Relaxed structures from a DFT study of these cases:
- bis(cyclopentadienyl)cobalt adsorbed on amorphous HfO2 with 6.7 OH per nm²
- the reaction O-H* + CoCp2 → O-Co(C5H5)* + CpH (CoCp2 = bis(cyclopentadienyl)cobalt) on amorphous HfO2 with 6.7 OH per nm²
- the reaction CoCp2 → Co(C5H5)* + C5H5* (CoCp2 = bis(cyclopentadienyl)cobalt) on amorphous HfO2 with 6.7 OH per nm²

They can include metastable forms and reference structures, such as a clean host or a free molecule. Learned potentials proposed many of the starting structures, and made any amorphous part.

A slab (C10CoH24Hf28O63, net moment 1 μB), relaxed in r2SCAN+rVV10 with the first 49 atoms held:
126
Lattice="11.0452 0 0 -0.3012 10.8186 0 0 0 32.5" pbc="T T F"
H 3.936 6.808 6
O 4.146 7.474 6.655
H 0.503 1.544 7.021
H 2.618 3.776 7.006
O 1.034 0.885 7.479
O 1.971 3.436 7.627
H 6.892 8.544 7.691
O 1.544 9.102 7.87
O 9.528 8.735 8.066
Hf 3.057 7.979 8.209
H 4.377 10.627 8.22
O 2.018 6.307 8.3
O 4.565 9.685 8.312
O 6.901 8.256 8.61
Hf -0.088 9.996 8.558
O 10.165 4.413 8.75
Hf 2.333 1.742 8.914
O 4.261 1.958 8.916
Hf 1.026 4.792 8.981
H 6.879 6.044 8.958
O 9.872 0.572 9.287
O 6.962 5.309 9.578
O 7.57 2.533 9.751
Hf 8.725 8.243 9.782
O 1.72 0.124 9.932
Hf 5.617 9.168 10.042
O 1.548 3.061 10.13
Hf 8.717 4.309 10.109
O 3.958 7.954 10.117
Hf 5.618 2.347 10.356
O 9.403 6.454 10.39
O 10.53 9.066 10.431
O 5.564 0.263 10.567
Hf 8.797 1.012 10.78
O 7.66 9.826 10.836
O 0.983 5.385 10.872
O 5.046 4.194 10.951
O 6.887 7.56 10.973
O 9.74 2.813 11.216
Hf 6.206 5.764 11.69
O 1.466 8.172 11.661
Hf 0.732 10.249 11.7
Hf -0.152 6.857 11.828
Hf 0.517 3.438 11.92
O 7.726 4.499 11.956
O 4.279 2.08 12.061
O 6.846 1.814 12.203
Hf 3.387 7.977 12.179
O 5.192 9.052 12.168
O 9.96 0.165 12.26
O 0.983 1.481 12.339
O 4.174 6.114 12.332
O 2.796 10.179 12.547
Hf 5.154 0.299 12.633
O 10.297 5.039 12.595
Hf 7.384 8.695 12.746
Hf 4.029 3.996 12.779
O 9.408 8.093 12.791
O 2.084 3.895 13.159
O 6.741 6.886 13.47
O 6.692 10.459 13.489
Hf 7.484 3.13 13.603
O 5.783 4.254 13.604
O 0.452 9.908 13.728
O 0.393 6.872 13.919
Hf 10.786 1.064 13.985
O -0.073 3.156 14.229
O 3.016 8.115 14.244
O 8.859 1.727 14.263
O 4.436 0.144 14.528
Hf 10.23 5.155 14.581
O 8.29 4.697 14.802
Hf 10.161 8.597 14.751
O 7.944 8.765 14.838
Hf 2.253 10.085 14.761
H 5.807 4.874 14.911
O 3.208 5.219 15.023
Hf 7.908 0.129 15.144
O 1.563 1.229 15.07
O 6.567 1.87 15.094
O 3.894 2.856 15.214
Hf 1.863 3.333 15.152
Hf 7.43 6.699 15.384
Hf 1.929 6.808 15.38
O 9.629 10.522 15.391
O 9.47 6.841 15.623
O 0.752 5.044 15.827
O 5.891 5.318 15.831
O 0.992 8.63 15.86
Hf 4.912 1.356 16.068
H 8.869 2.642 16.643
O 3.107 10.713 16.707
O 6.228 10.706 16.703
Hf 4.206 4.713 16.804
O 6.66 7.644 16.967
H 6.12 9.78 16.99
H 0.591 0.644 17.116
O 2.411 3.558 17.226
O 2.952 6.478 17.176
H 2.518 10.759 17.469
O 5.102 2.862 17.565
H 6.092 7.136 17.568
C 8.877 2.823 17.71
H 1.724 4.057 17.683
H 10.384 4.472 17.891
H 3.147 6.949 17.99
H 5.906 2.934 18.099
C 0.379 0.614 18.175
H 9.451 9.937 18.281
C 9.673 3.812 18.366
H 7.346 1.379 18.494
O 4.936 5.592 18.472
C 8.008 2.213 18.678
C 10.12 10.611 18.796
H 1.874 2.037 19.027
H 5.609 5.184 19.022
Co 10.048 1.845 19.101
C 1.071 1.335 19.188
C 9.403 3.715 19.748
C 8.371 2.729 19.943
C 10.428 0.078 20.17
C 0.398 1.072 20.409
H 9.873 4.292 20.53
H 7.961 2.428 20.895
H 9.459 10.487 20.913
H 0.63 1.509 21.369

A slab (C10CoH24Hf28O63, net moment 1 μB), relaxed in r2SCAN+rVV10 with the first 49 atoms held:
126
Lattice="11.0452 0 0 -0.3012 10.8186 0 0 0 32.5" pbc="T T F"
H 3.936 6.808 6
O 4.146 7.474 6.655
H 0.503 1.544 7.021
H 2.618 3.776 7.006
O 1.034 0.885 7.479
O 1.971 3.436 7.627
H 6.892 8.544 7.691
O 1.544 9.102 7.87
O 9.528 8.735 8.066
Hf 3.057 7.979 8.209
H 4.377 10.627 8.22
O 2.018 6.307 8.3
O 4.565 9.685 8.312
O 6.901 8.256 8.61
Hf -0.088 9.996 8.558
O 10.165 4.413 8.75
Hf 2.333 1.742 8.914
O 4.261 1.958 8.916
Hf 1.026 4.792 8.981
H 6.879 6.044 8.958
O 9.872 0.572 9.287
O 6.962 5.309 9.578
O 7.57 2.533 9.751
Hf 8.725 8.243 9.782
O 1.72 0.124 9.932
Hf 5.617 9.168 10.042
O 1.548 3.061 10.13
Hf 8.717 4.309 10.109
O 3.958 7.954 10.117
Hf 5.618 2.347 10.356
O 9.403 6.454 10.39
O 10.53 9.066 10.431
O 5.564 0.263 10.567
Hf 8.797 1.012 10.78
O 7.66 9.826 10.836
O 0.983 5.385 10.872
O 5.046 4.194 10.951
O 6.887 7.56 10.973
O 9.74 2.813 11.216
Hf 6.206 5.764 11.69
O 1.466 8.172 11.661
Hf 0.732 10.249 11.7
Hf -0.152 6.857 11.828
Hf 0.517 3.438 11.92
O 7.726 4.499 11.956
O 4.279 2.08 12.061
O 6.846 1.814 12.203
Hf 3.387 7.977 12.179
O 5.192 9.052 12.168
O 9.956 0.165 12.265
O 0.98 1.478 12.341
O 4.173 6.112 12.329
O 2.796 10.179 12.548
Hf 5.151 0.299 12.634
O 10.305 5.038 12.602
Hf 7.384 8.696 12.745
Hf 4.026 4.004 12.772
O 9.408 8.091 12.791
O 2.088 3.872 13.164
O 6.731 6.888 13.468
O 6.691 10.459 13.486
Hf 7.489 3.13 13.594
O 5.776 4.238 13.609
O 0.452 9.906 13.73
O 0.394 6.873 13.921
Hf 10.791 1.065 13.993
O -0.07 3.154 14.234
O 3.021 8.112 14.239
O 8.86 1.727 14.265
O 4.437 0.147 14.531
Hf 10.232 5.152 14.591
O 8.279 4.719 14.758
Hf 10.163 8.594 14.753
O 7.946 8.765 14.835
Hf 2.251 10.084 14.762
H 5.813 4.859 14.921
O 3.217 5.202 15.015
Hf 7.914 0.126 15.139
O 1.568 1.223 15.078
O 6.57 1.867 15.096
Hf 1.862 3.329 15.167
O 3.897 2.852 15.281
Hf 7.431 6.693 15.375
Hf 1.94 6.799 15.377
O 9.632 10.522 15.403
O 9.468 6.841 15.622
O 0.766 5.051 15.821
O 5.901 5.3 15.843
O 1.001 8.623 15.861
Hf 4.926 1.338 16.081
H 7.912 2.966 16.704
O 3.12 10.69 16.713
O 6.248 10.696 16.709
Hf 4.206 4.678 16.804
O 6.652 7.636 16.963
H 6.149 9.764 16.984
O 2.394 3.565 17.248
O 2.991 6.473 17.16
H 10.187 1.697 17.459
C 8.609 3.307 17.455
H 2.518 10.746 17.459
O 5.142 2.836 17.58
H 6.066 7.136 17.552
H 1.697 4.081 17.673
C 9.831 2.644 17.844
H 3.18 6.927 17.985
H 7.705 5.239 18.122
H 5.906 2.917 18.166
C 8.505 4.514 18.183
O 4.931 5.536 18.494
C 10.462 3.433 18.828
H 6.545 0.833 19.097
C 9.602 4.547 19.097
H 5.574 5.103 19.06
H 0.319 3.182 19.365
Co 8.532 2.827 19.471
H 9.787 5.321 19.827
C 7.105 1.365 19.852
H 8.928 0.072 20.041
C 8.38 0.94 20.37
H 5.774 3.071 20.422
C 6.704 2.536 20.544
C 8.792 1.881 21.329
C 7.789 2.908 21.387
H 9.723 1.877 21.874
H 7.826 3.785 22.017

A slab (C10CoH24Hf28O63, net moment 1 μB), relaxed in r2SCAN+rVV10 with the first 49 atoms held:
126
Lattice="11.0452 0 0 -0.3012 10.8186 0 0 0 32.5" pbc="T T F"
H 3.936 6.808 6
O 4.146 7.474 6.655
H 0.503 1.544 7.021
H 2.618 3.776 7.006
O 1.034 0.885 7.479
O 1.971 3.436 7.627
H 6.892 8.544 7.691
O 1.544 9.102 7.87
O 9.528 8.735 8.066
Hf 3.057 7.979 8.209
H 4.377 10.627 8.22
O 2.018 6.307 8.3
O 4.565 9.685 8.312
O 6.901 8.256 8.61
Hf -0.088 9.996 8.558
O 10.165 4.413 8.75
Hf 2.333 1.742 8.914
O 4.261 1.958 8.916
Hf 1.026 4.792 8.981
H 6.879 6.044 8.958
O 9.872 0.572 9.287
O 6.962 5.309 9.578
O 7.57 2.533 9.751
Hf 8.725 8.243 9.782
O 1.72 0.124 9.932
Hf 5.617 9.168 10.042
O 1.548 3.061 10.13
Hf 8.717 4.309 10.109
O 3.958 7.954 10.117
Hf 5.618 2.347 10.356
O 9.403 6.454 10.39
O 10.53 9.066 10.431
O 5.564 0.263 10.567
Hf 8.797 1.012 10.78
O 7.66 9.826 10.836
O 0.983 5.385 10.872
O 5.046 4.194 10.951
O 6.887 7.56 10.973
O 9.74 2.813 11.216
Hf 6.206 5.764 11.69
O 1.466 8.172 11.661
Hf 0.732 10.249 11.7
Hf -0.152 6.857 11.828
Hf 0.517 3.438 11.92
O 7.726 4.499 11.956
O 4.279 2.08 12.061
O 6.846 1.814 12.203
Hf 3.387 7.977 12.179
O 5.192 9.052 12.168
O 9.968 0.16 12.25
O 0.988 1.479 12.34
O 4.175 6.114 12.332
O 2.795 10.174 12.548
Hf 5.162 0.301 12.635
O 10.294 5.04 12.591
Hf 4.03 3.998 12.773
O 9.405 8.091 12.796
Hf 7.38 8.7 12.754
O 2.088 3.889 13.155
O 6.733 6.889 13.471
O 6.69 10.46 13.513
Hf 7.486 3.128 13.608
O 5.779 4.248 13.609
O 0.45 9.902 13.727
O 0.391 6.866 13.919
Hf 10.783 1.059 13.977
O 8.857 1.717 14.236
O -0.073 3.154 14.209
O 3.016 8.114 14.244
O 4.419 0.169 14.52
Hf 10.228 5.147 14.575
O 8.283 4.707 14.79
Hf 10.156 8.592 14.752
O 7.943 8.758 14.85
Hf 2.247 10.087 14.753
H 5.805 4.871 14.916
O 3.204 5.212 15.014
O 1.552 1.229 15.08
O 6.573 1.877 15.114
Hf 1.863 3.326 15.143
Hf 7.916 0.144 15.171
O 3.89 2.855 15.241
Hf 7.431 6.694 15.383
Hf 1.927 6.805 15.373
O 9.634 10.514 15.385
O 9.473 6.831 15.631
O 0.751 5.034 15.824
O 5.886 5.314 15.838
O 0.991 8.622 15.862
Hf 4.92 1.342 16.076
O 3.104 10.695 16.704
O 6.176 10.665 16.673
H 10.681 2.054 16.791
Hf 4.195 4.691 16.789
H 6.066 9.735 16.945
O 6.676 7.613 16.992
O 2.395 3.544 17.234
O 2.957 6.472 17.162
C 9.828 2.29 17.411
H 9.847 4.539 17.514
H 2.501 10.726 17.451
O 5.133 2.855 17.572
H 6.111 7.099 17.589
H 1.713 4.073 17.665
C 9.391 3.604 17.809
H 6.019 2.977 17.94
H 9.121 0.265 18.008
C 8.994 1.337 18.033
H 3.165 6.918 17.987
O 4.877 5.549 18.498
C 8.265 3.46 18.658
C 8.084 2.06 18.879
H 5.411 5.058 19.124
H 7.744 4.267 19.153
H 1.74 2.064 19.253
H 7.345 1.608 19.525
Co 9.996 2.539 19.463
C 0.957 2.251 19.973
H 0.909 4.499 20.022
C 0.501 3.562 20.371
H 0.238 0.226 20.544
C 0.179 1.297 20.651
C 10.514 3.41 21.325
C 10.251 2.013 21.428
H 9.962 4.202 21.804
H 9.484 1.56 22.039

A slab (C10CoH24Hf28O63, net moment 1 μB), relaxed in r2SCAN+rVV10 with the first 49 atoms held:
126
Lattice="11.0452 0 0 -0.3012 10.8186 0 0 0 32.5" pbc="T T F"
H 3.936 6.808 6
O 4.146 7.474 6.655
H 0.503 1.544 7.021
H 2.618 3.776 7.006
O 1.034 0.885 7.479
O 1.971 3.436 7.627
H 6.892 8.544 7.691
O 1.544 9.102 7.87
O 9.528 8.735 8.066
Hf 3.057 7.979 8.209
H 4.377 10.627 8.22
O 2.018 6.307 8.3
O 4.565 9.685 8.312
O 6.901 8.256 8.61
Hf -0.088 9.996 8.558
O 10.165 4.413 8.75
Hf 2.333 1.742 8.914
O 4.261 1.958 8.916
Hf 1.026 4.792 8.981
H 6.879 6.044 8.958
O 9.872 0.572 9.287
O 6.962 5.309 9.578
O 7.57 2.533 9.751
Hf 8.725 8.243 9.782
O 1.72 0.124 9.932
Hf 5.617 9.168 10.042
O 1.548 3.061 10.13
Hf 8.717 4.309 10.109
O 3.958 7.954 10.117
Hf 5.618 2.347 10.356
O 9.403 6.454 10.39
O 10.53 9.066 10.431
O 5.564 0.263 10.567
Hf 8.797 1.012 10.78
O 7.66 9.826 10.836
O 0.983 5.385 10.872
O 5.046 4.194 10.951
O 6.887 7.56 10.973
O 9.74 2.813 11.216
Hf 6.206 5.764 11.69
O 1.466 8.172 11.661
Hf 0.732 10.249 11.7
Hf -0.152 6.857 11.828
Hf 0.517 3.438 11.92
O 7.726 4.499 11.956
O 4.279 2.08 12.061
O 6.846 1.814 12.203
Hf 3.387 7.977 12.179
O 5.192 9.052 12.168
O 9.955 0.165 12.265
O 0.98 1.478 12.341
O 4.173 6.112 12.328
O 2.796 10.179 12.548
Hf 5.151 0.299 12.634
O 10.304 5.039 12.601
Hf 7.385 8.696 12.745
Hf 4.026 4.004 12.772
O 9.408 8.092 12.791
O 2.088 3.873 13.164
O 6.732 6.888 13.468
O 6.691 10.459 13.487
Hf 7.489 3.13 13.594
O 5.777 4.239 13.609
O 0.452 9.906 13.729
O 0.394 6.873 13.921
Hf 10.79 1.065 13.993
O -0.07 3.154 14.232
O 3.021 8.112 14.239
O 8.86 1.727 14.266
O 4.437 0.147 14.531
Hf 10.232 5.152 14.59
O 8.28 4.718 14.758
Hf 10.163 8.594 14.753
O 7.946 8.765 14.835
Hf 2.251 10.084 14.761
H 5.813 4.859 14.922
O 3.218 5.203 15.016
Hf 7.914 0.126 15.139
O 1.567 1.223 15.079
O 6.569 1.868 15.096
Hf 1.861 3.328 15.167
O 3.896 2.851 15.279
Hf 7.431 6.693 15.375
Hf 1.94 6.799 15.377
O 9.632 10.522 15.403
O 9.468 6.841 15.621
O 0.766 5.051 15.82
O 5.902 5.298 15.844
O 1.001 8.623 15.861
Hf 4.926 1.338 16.08
H 7.9 2.967 16.706
O 3.119 10.691 16.712
O 6.247 10.697 16.709
Hf 4.205 4.679 16.804
O 6.647 7.639 16.96
H 6.148 9.764 16.984
O 2.393 3.567 17.248
O 2.988 6.472 17.162
H 10.205 1.738 17.438
C 8.597 3.319 17.451
H 2.517 10.746 17.459
O 5.139 2.836 17.581
H 6.063 7.14 17.551
H 1.697 4.09 17.666
C 9.837 2.681 17.821
H 3.177 6.927 17.986
H 7.672 5.249 18.107
H 5.904 2.92 18.165
C 8.484 4.537 18.169
O 4.93 5.536 18.494
C 10.445 3.471 18.815
H 6.575 0.839 19.087
C 9.576 4.585 19.078
H 5.57 5.103 19.063
H 0.307 3.235 19.351
Co 8.534 2.849 19.462
C 7.132 1.372 19.843
H 9.758 5.363 19.804
H 8.961 0.09 20.034
C 8.403 0.952 20.365
H 5.776 3.062 20.422
C 6.714 2.539 20.544
C 8.812 1.909 21.308
C 7.789 2.92 21.385
H 9.745 1.918 21.849
H 7.82 3.794 22.018

A slab (C10CoH24Hf28O63, net moment 1 μB), relaxed in r2SCAN+rVV10 with the first 49 atoms held:
126
Lattice="11.0452 0 0 -0.3012 10.8186 0 0 0 32.5" pbc="T T F"
H 3.936 6.808 6
O 4.146 7.474 6.655
H 0.503 1.544 7.021
H 2.618 3.776 7.006
O 1.034 0.885 7.479
O 1.971 3.436 7.627
H 6.892 8.544 7.691
O 1.544 9.102 7.87
O 9.528 8.735 8.066
Hf 3.057 7.979 8.209
H 4.377 10.627 8.22
O 2.018 6.307 8.3
O 4.565 9.685 8.312
O 6.901 8.256 8.61
Hf -0.088 9.996 8.558
O 10.165 4.413 8.75
Hf 2.333 1.742 8.914
O 4.261 1.958 8.916
Hf 1.026 4.792 8.981
H 6.879 6.044 8.958
O 9.872 0.572 9.287
O 6.962 5.309 9.578
O 7.57 2.533 9.751
Hf 8.725 8.243 9.782
O 1.72 0.124 9.932
Hf 5.617 9.168 10.042
O 1.548 3.061 10.13
Hf 8.717 4.309 10.109
O 3.958 7.954 10.117
Hf 5.618 2.347 10.356
O 9.403 6.454 10.39
O 10.53 9.066 10.431
O 5.564 0.263 10.567
Hf 8.797 1.012 10.78
O 7.66 9.826 10.836
O 0.983 5.385 10.872
O 5.046 4.194 10.951
O 6.887 7.56 10.973
O 9.74 2.813 11.216
Hf 6.206 5.764 11.69
O 1.466 8.172 11.661
Hf 0.732 10.249 11.7
Hf -0.152 6.857 11.828
Hf 0.517 3.438 11.92
O 7.726 4.499 11.956
O 4.279 2.08 12.061
O 6.846 1.814 12.203
Hf 3.387 7.977 12.179
O 5.192 9.052 12.168
O 9.963 0.18 12.266
O 4.18 6.13 12.348
O 0.999 1.492 12.358
Hf 5.157 0.301 12.637
O 10.288 5.047 12.601
O 2.784 10.188 12.56
Hf 7.386 8.698 12.744
Hf 4.039 3.953 12.817
O 9.415 8.104 12.803
O 2.067 4.022 13.14
O 6.757 6.899 13.471
O 6.703 10.468 13.479
Hf 7.484 3.154 13.586
O 5.814 4.328 13.595
O 0.445 9.917 13.737
O 0.394 6.873 13.931
Hf 10.777 1.07 13.999
O -0.059 3.162 14.2
O 8.854 1.754 14.303
O 3 8.112 14.253
O 4.472 0.06 14.542
Hf 10.243 5.158 14.587
O 3.871 2.789 14.761
O 8.303 4.709 14.825
Hf 10.151 8.618 14.759
O 7.939 8.776 14.848
Hf 2.253 10.082 14.761
H 5.789 4.93 14.904
O 6.52 1.902 15.021
Hf 7.877 0.156 15.145
O 1.536 1.241 15.102
Hf 1.878 3.336 15.086
O 3.225 5.239 15.125
Hf 7.453 6.721 15.386
Hf 1.909 6.817 15.386
O 9.606 10.537 15.404
O 9.493 6.85 15.638
O 0.771 5.011 15.834
O 5.879 5.384 15.83
Hf 4.815 1.482 15.946
O 0.991 8.642 15.873
O 6.493 0.039 16.708
O 3.084 10.809 16.698
H 8.483 3.019 16.819
Hf 4.232 4.88 16.884
O 6.771 7.616 17.033
O 2.726 3.338 17.066
H 6.033 9.965 17.054
O 2.891 6.557 17.237
H 2.734 0.15 17.388
O 5.233 3.033 17.373
H 6.185 3.139 17.541
H 6.185 7.139 17.641
H 0.386 1.999 17.785
C 8.218 3.279 17.834
H 2.228 3.194 17.881
H 8.668 5.475 17.912
H 3.031 7.081 18.029
H 0.648 4.656 18.261
C 8.325 4.579 18.411
O 4.946 5.745 18.554
C 0.329 2.496 18.745
H 7.701 1.326 18.787
C 7.84 2.393 18.883
C 0.434 3.894 18.999
H 5.63 5.279 19.049
Co 9.57 3.322 19.446
C 7.863 4.519 19.773
C 10.945 1.887 19.962
H 10.71 0.841 20.09
C 7.578 3.171 20.066
C 0.2 4.116 20.403
H 7.822 5.351 20.459
H 0.23 5.076 20.896
H 7.247 2.778 21.015
C 10.935 2.88 20.997
H 10.674 2.712 22.03

A slab (C10CoH24Hf28O63, net moment 1 μB), relaxed in r2SCAN+rVV10 with the first 49 atoms held:
126
Lattice="11.0452 0 0 -0.3012 10.8186 0 0 0 32.5" pbc="T T F"
H 3.936 6.808 6
O 4.146 7.474 6.655
H 0.503 1.544 7.021
H 2.618 3.776 7.006
O 1.034 0.885 7.479
O 1.971 3.436 7.627
H 6.892 8.544 7.691
O 1.544 9.102 7.87
O 9.528 8.735 8.066
Hf 3.057 7.979 8.209
H 4.377 10.627 8.22
O 2.018 6.307 8.3
O 4.565 9.685 8.312
O 6.901 8.256 8.61
Hf -0.088 9.996 8.558
O 10.165 4.413 8.75
Hf 2.333 1.742 8.914
O 4.261 1.958 8.916
Hf 1.026 4.792 8.981
H 6.879 6.044 8.958
O 9.872 0.572 9.287
O 6.962 5.309 9.578
O 7.57 2.533 9.751
Hf 8.725 8.243 9.782
O 1.72 0.124 9.932
Hf 5.617 9.168 10.042
O 1.548 3.061 10.13
Hf 8.717 4.309 10.109
O 3.958 7.954 10.117
Hf 5.618 2.347 10.356
O 9.403 6.454 10.39
O 10.53 9.066 10.431
O 5.564 0.263 10.567
Hf 8.797 1.012 10.78
O 7.66 9.826 10.836
O 0.983 5.385 10.872
O 5.046 4.194 10.951
O 6.887 7.56 10.973
O 9.74 2.813 11.216
Hf 6.206 5.764 11.69
O 1.466 8.172 11.661
Hf 0.732 10.249 11.7
Hf -0.152 6.857 11.828
Hf 0.517 3.438 11.92
O 7.726 4.499 11.956
O 4.279 2.08 12.061
O 6.846 1.814 12.203
Hf 3.387 7.977 12.179
O 5.192 9.052 12.168
O 9.955 0.165 12.265
O 0.98 1.478 12.341
O 4.174 6.113 12.33
O 2.796 10.179 12.548
Hf 5.151 0.299 12.633
O 10.305 5.039 12.601
Hf 7.384 8.696 12.745
Hf 4.026 4.003 12.773
O 9.409 8.092 12.791
O 2.088 3.874 13.164
O 6.73 6.889 13.468
O 6.691 10.459 13.487
Hf 7.489 3.13 13.594
O 5.777 4.239 13.608
O 0.452 9.906 13.73
O 0.395 6.873 13.921
Hf 10.79 1.065 13.993
O -0.07 3.154 14.232
O 3.021 8.113 14.24
O 8.86 1.727 14.266
O 4.438 0.147 14.531
Hf 10.233 5.152 14.59
O 8.28 4.719 14.756
Hf 10.163 8.594 14.753
O 7.946 8.765 14.835
Hf 2.251 10.084 14.762
H 5.815 4.859 14.92
O 3.219 5.204 15.016
Hf 7.914 0.126 15.139
O 1.567 1.223 15.079
O 6.571 1.869 15.097
Hf 1.862 3.328 15.166
O 3.897 2.852 15.274
Hf 7.432 6.693 15.374
Hf 1.939 6.8 15.377
O 9.632 10.522 15.403
O 9.469 6.841 15.621
O 0.767 5.051 15.82
O 5.904 5.298 15.842
O 1.001 8.623 15.861
Hf 4.925 1.34 16.079
H 7.918 2.994 16.707
O 3.12 10.692 16.712
O 6.247 10.699 16.71
Hf 4.207 4.682 16.803
O 6.654 7.634 16.964
H 6.147 9.767 16.987
O 2.398 3.565 17.246
O 2.987 6.473 17.163
H 10.193 1.71 17.433
C 8.624 3.329 17.451
H 2.518 10.747 17.459
O 5.143 2.839 17.579
H 6.068 7.132 17.553
H 1.699 4.085 17.665
C 9.847 2.658 17.824
H 3.177 6.929 17.986
H 7.746 5.274 18.126
H 5.915 2.924 18.152
C 8.54 4.541 18.18
O 4.937 5.545 18.488
C 10.488 3.437 18.807
H 5.587 5.114 19.048
H 6.609 0.833 19.096
C 9.642 4.562 19.083
H 0.347 3.176 19.336
Co 8.558 2.854 19.465
H 9.842 5.333 19.812
C 7.152 1.381 19.852
H 8.985 0.112 20.092
C 8.419 0.978 20.398
H 5.784 3.076 20.378
C 6.721 2.558 20.523
C 8.81 1.948 21.336
C 7.786 2.959 21.372
H 9.733 1.969 21.893
H 7.806 3.845 21.989

A slab (C10CoH24Hf28O63, net moment 3 μB), relaxed in r2SCAN+rVV10 with the first 49 atoms held:
126
Lattice="11.0452 0 0 -0.3012 10.8186 0 0 0 32.5" pbc="T T F"
H 3.936 6.808 6
O 4.146 7.474 6.655
H 0.503 1.544 7.021
H 2.618 3.776 7.006
O 1.034 0.885 7.479
O 1.971 3.436 7.627
H 6.892 8.544 7.691
O 1.544 9.102 7.87
O 9.528 8.735 8.066
Hf 3.057 7.979 8.209
H 4.377 10.627 8.22
O 2.018 6.307 8.3
O 4.565 9.685 8.312
O 6.901 8.256 8.61
Hf -0.088 9.996 8.558
O 10.165 4.413 8.75
Hf 2.333 1.742 8.914
O 4.261 1.958 8.916
Hf 1.026 4.792 8.981
H 6.879 6.044 8.958
O 9.872 0.572 9.287
O 6.962 5.309 9.578
O 7.57 2.533 9.751
Hf 8.725 8.243 9.782
O 1.72 0.124 9.932
Hf 5.617 9.168 10.042
O 1.548 3.061 10.13
Hf 8.717 4.309 10.109
O 3.958 7.954 10.117
Hf 5.618 2.347 10.356
O 9.403 6.454 10.39
O 10.53 9.066 10.431
O 5.564 0.263 10.567
Hf 8.797 1.012 10.78
O 7.66 9.826 10.836
O 0.983 5.385 10.872
O 5.046 4.194 10.951
O 6.887 7.56 10.973
O 9.74 2.813 11.216
Hf 6.206 5.764 11.69
O 1.466 8.172 11.661
Hf 0.732 10.249 11.7
Hf -0.152 6.857 11.828
Hf 0.517 3.438 11.92
O 7.726 4.499 11.956
O 4.279 2.08 12.061
O 6.846 1.814 12.203
Hf 3.387 7.977 12.179
O 5.192 9.052 12.168
O 9.992 0.167 12.225
O 1.004 1.495 12.337
O 4.185 6.124 12.346
Hf 5.205 0.299 12.637
O 10.287 5.052 12.599
O 2.787 10.173 12.551
Hf 4.034 3.962 12.802
O 9.403 8.103 12.819
Hf 7.38 8.727 12.776
O 2.07 3.992 13.15
O 6.765 6.899 13.486
Hf 7.485 3.141 13.588
O 5.802 4.313 13.599
O 6.689 10.454 13.579
O 0.448 9.893 13.715
O 0.4 6.865 13.93
Hf 10.775 1.069 13.964
O 8.839 1.723 14.179
O -0.073 3.165 14.179
O 3.023 8.111 14.26
O 4.439 0.087 14.514
Hf 10.246 5.149 14.585
Hf 2.227 10.091 14.732
O 8.287 4.731 14.793
Hf 10.156 8.596 14.757
O 3.875 2.84 14.859
H 5.807 4.917 14.872
O 7.935 8.733 14.922
O 1.562 1.242 15.026
O 6.528 1.897 15.093
Hf 1.84 3.325 15.093
O 3.227 5.249 15.086
Hf 7.968 0.221 15.285
O 9.641 10.513 15.294
Hf 7.47 6.701 15.373
Hf 1.916 6.822 15.386
O 9.493 6.824 15.646
O 0.781 5.016 15.826
O 5.896 5.358 15.817
H 5.372 9.821 15.769
Hf 4.784 1.476 15.937
O 0.994 8.633 15.865
O 5.88 10.341 16.415
O 3.312 0.028 16.669
H 8.495 3.223 16.746
Hf 4.224 4.816 16.816
O 2.657 3.351 17.118
O 6.665 7.518 17.146
C 8.96 2.355 17.197
O 2.985 6.542 17.207
H 2.606 0.246 17.287
H 0.012 2.98 17.341
O 5.254 2.97 17.414
C 10.31 2.211 17.501
H 6.209 3.089 17.507
C 8.293 1.143 17.571
H 6.187 6.832 17.664
H 7.244 1.104 17.844
H 2.044 3.456 17.853
H 3.099 7.04 18.02
Co 5.998 9.174 18.044
C 10.51 0.94 18.098
C 9.286 0.294 18.172
H 0.413 0.526 18.415
O 5.033 5.607 18.501
H 8.808 10.133 18.598
H 5.584 5.031 19.039
H 3.197 9.336 19.002
H 4.857 0.83 19.144
C 4.209 9.451 19.361
C 4.92 10.677 19.449
C 5.052 8.419 19.848
H 4.805 7.371 19.914
C 6.212 10.403 19.948
H 7.302 0.304 20.102
C 6.304 9.008 20.193
H 7.162 8.491 20.595
